DFT results

formula & space group & case & theory & remark & ΔE$_{sub}$ [eV] \\
\hline
Y$_{6}$AsSe$_{5}$ & #12 & N replacing Se (site 2 of 3), 1 in 15 & DFT-LDA & doubtful: it includes the strain energy of another functional's geometry & 0.2 \\
Au$_{5}$CuBi & #123 & Ge replacing Bi, 1 in 4 & PET-OMat-S (machine-learned potential) & - & 0.4 \\
Zr$_{5}$Sn$_{3}$Si & #193 & Al replacing Si, 1 in 4 & DFT-LDA & doubtful: it includes the strain energy of another functional's geometry & 1.1 \\
AgAlO$_{2}$ & #33 & Zn replacing Al, 1 in 8 & r²SCAN & - & 6.0 \\
AgAlTe2 & I-42d & Fe substituting for Al, 1 in 8 & r2SCAN+rVV10 & - & 1.7 \\
In$_{3}$Al$_{3}$P$_{5}$As & #1 & Pb replacing In (site 2 of 3), 1 in 6 & DFT-LDA & doubtful: it includes the strain energy of another functional's geometry & 1.4 \\
IrB & #187 & Cl replacing B, 1 in 18 & HSE & - & 3.8 \\
RuAl$_{2}$ & #139 & Hf replacing Ru, 1 in 9 & AM05 & doubtful: it includes the strain energy of another functional's geometry & 3.2 \\
BaRhCu$_{2}$ & #160 & Sr replacing Ba, 1 in 8 & vdW-DF-cx & doubtful: it includes the strain energy of another functional's geometry & -0.1 \\
chalcopyrite CuInS2 & I-42d & Zr substituting for Cu, 1 in 8 & r²SCAN & - & 0.7 \\
Rh$_{3}$In & #139 & Tl replacing In, 1 in 8 & r2SCAN+SOC & doubtful: it includes the strain energy of another functional's geometry & 1.2 \\
D022 VAl3 & I4/mmm & Ca substituting for V, 1 in 9 & r²SCAN & - & 2.6 \\
RuNi4Si10 & C2/m & Pd substituting for Ni (site 2 of 2), 1 in 12 & SevenNet-0 (machine-learned potential) & doubtful: the cells may differ in a second way, such as a distortion that only some of them made, so their differences needn't come from the stated change & 0.2 \\
LaIrNi$_{2}$ & #160 & Ag replacing Ir, 1 in 8 & MACE-MPA-0 (machine-learned potential) & - & 1.1 \\
Ni5Sn & R32 & Co substituting for Ni (next to 9 Ni and 3 Sn), 1 in 20 & TM & doubtful: it includes the strain energy of another functional's geometry & 0.4 \\
Hf4Ir3Cu & I4/mmm & Ni substituting for Ir (8-fold site), 1 in 12 & r²SCAN & - & 1.4 \\